Simulation summary

Task: estimate the r2SCAN result for Co3FeGaSe6 (P63, hexagonal).
Answer: V/N 22.9 A^3/atom

Task: estimate the r2SCAN result for famatinite-type Cu3AsSe4.
Answer: V/N 21.4 A^3/atom

Task: estimate the r2SCAN+rVV10 result for CsBaBr3 (Pnma, orthorhombic).
Answer: V/N 44.0 A^3/atom

Task: estimate the PBE result for Y2PdPb (Fm-3m, cubic).
Answer: V/N 25.1 A^3/atom